DFT results

Calculations on a vacancy of Zn in InGaZnO4 [P2/m] (with its cations ordered, net spin 1 μB at charge +1 and 0 μB at charge 0) with DD-r2SCAN (remark: one charge is never the lowest (negative U); such values missed their lab check) yield a Franck–Condon shift dFC in charge state +1, from the geometry of charge state 0 of 1.43 eV, a SHR in charge state +1, from the geometry of charge state 0 of 41, an effective phonon energy ħΩ in charge state +1, along the +1/0 configuration coordinate of 32 meV, a Franck–Condon shift dFC in charge state 0, from the geometry of charge state +1 of 1.66 eV, a SHR in charge state 0, from the geometry of charge state +1 of 45 and an effective phonon energy ħΩ in charge state 0, along the +1/0 configuration coordinate of 34 meV. With r2SCAN+rVV10, we obtain for Be-doped, O-deficient tetragonal HfO2 (P42/nmc) with Be on 6.25% of cation sites and compensating vacancies on 3.12% of O sites (zero pressure, one Hf30Be2O62 SQS) (remark: not checked against measurements; the tetragonal cell is distorted, and is tetragonal only on average) a ⟨ε∞⟩ of 4.59. Calculations on C_S in free-standing monolayer GaS with r2SCAN+rVV10 + spin-orbit coupling (remark: such values missed their lab check) yield an acceptor ionization energy (−/0) of 1.44 eV, a (−/0) defect level below the bottom of the conduction band of 1.37 eV, a CTL (0/-1) w.r.t. vacuum of -5.05 eV, a (2−/−) defect level above the top of the valence band of 3.43 eV, a (2−/−) defect level below the bottom of the conduction band of -0.63 eV and a CTL (-1/-2) w.r.t. vacuum of -3.06 eV. Calculations on the surface reaction CH3C(O)O(ads) + O(ads) → CH2C(O)O(ads) + OH(ads) on Rh(211) with optB88-vdW//rev-vdW-DF2 (remark: not checked against measurements) yield a reaction energy for separately adsorbed reactants and products of 0.21 eV. Calculations on the gas-phase dissociative electron attachment e⁻ + C6H5F → Ph⁻ + F (parent molecule: fluorobenzene) with r2SCAN-D4//ωB97X-D3(BJ) (remark: not checked against measurements) yield a 0 K thermochemical threshold energy of 4.46 eV. With r2SCAN+rVV10, we obtain for the reaction CoCp2 → C10H9Co* + H* (by C-H scission; CoCp2 = bis(cyclopentadienyl)cobalt) at a full inhibitor layer of (dimethylamino)trimethylsilane (bound by SiMe3(NMe2) → SiC5H14N* + ½ H2; 2.0 per nm²) on pristine Co(0001) (1.47 nm² supercell) (remark: not checked against measurements; the inhibitors move aside, over an unknown barrier) an energy of the transition state with respect to the separated reactants of -0.06 eV, a reaction barrier from the adsorbed state of 0.66 eV and a shift of the transition-state energy by the inhibitor, inhibited less uninhibited surface, each at its best site of 0.94 eV. Calculations on the ligand transfer O* + Htfac → O-H* + tfac* (tfac = trifluoroacetylacetonate), which hands tfac to a top Mo atom (originally bonded to 6 O) on bare α-MoO3(010) (1.29 nm² cell) with r2SCAN+rVV10 (remark: not checked against measurements; the slab may be too thin) yield a ΔE_ads before reaction (negative if bound) of -0.42 eV and a reaction energy relative to the separated reactants of 0.13 eV. Calculations on the coordination change in water from six-coordinate octahedral [ScF3(H2O)3] to five-coordinate trigonal bipyramidal [ScF3(H2O)2] (both in the singlet state) (balanced with H2O(l)) with PBE0-D3(BJ)/SMD//B3LYP-D4 with no outer waters (remark: not checked against measurements) yield a standard Gibbs free energy change at 25 °C of 12.5 kJ mol⁻¹. Calculations on the reaction SiHF2-SiH3 + OH⁻ (Si-Si cleavage, aqueous, Si cluster model) (extra explicit waters: 3, etchant: 1 M, mechanism: associative) with DLPNO-CCSD(T)/CBS//B3LYP-D4 plus ωB97M-V/SMD solvation (remark: this method missed its lab check; no saddle was found, so a constrained structure stands in for it) yield an activation free energy ΔG‡ from the isolated reactants to TS1 at 25 °C (H transfer with formation of the Si-O bond) of 36.7 kJ mol⁻¹. With ωB97M-V/SMD//B3LYP-D4 with 12 explicit outer waters, we obtain for aqueous H⁺ dissociation ([Ni(C4H4O6)(H2O)5] = [Ni(C4H3O6)(H2O)3]⁻ + 2 H2O + H⁺) (ligand, in any protonation state: L-tartrate) (remark: this method missed its lab check; the method's mean absolute error on like measurements is 1.6 log units) a pKa value at 25 °C of 6.2 and a standard Gibbs free energy change for the reaction at 25 °C of 35.5 kJ mol⁻¹. Calculations on a single Cu adatom on Si(111), with one Cl on each top Si atom with transition-state theory on PBEsol with r2SCAN+rVV10's prefactor (remark: the same calculation in r2SCAN+rVV10 missed its lab check on barriers; only a scale, as the barrier is under 3 kT) yield a hopping rate per path in the easiest direction at 100 °C of 9.3e+10 s⁻¹, a hopping rate per path in the easiest direction at 250 °C of 2.2e+11 s⁻¹ and a hopping rate per path in the easiest direction at 400 °C of 3.5e+11 s⁻¹. Calculations on N on O's site in MgO [Fm-3m] with HSE (remark: not checked against measurements) yield a lowest stable defect charge state of -1 e.